First-principles data

When Ga$_{2}$Mn [P$\bar{1}$, no. 2] (gap: HSE06, wavelength: 248, period: 100, width: 30, height: 150) is calculated with r²SCAN, with independent particles, the 248 nm refractive index (RI) of the film is 1.66 and the 248 nm k value of the film is 3.13. We ran r²SCAN, with independent particles on TaRuO$_{4}$ [C2/m, no. 12] (gap: HSE06, wavelength: 248, period: 100, width: 30, height: 150) and found that its 248 nm refractive index (RI) of the film is 2.55 and its 248 nm k value of the film is 0.72.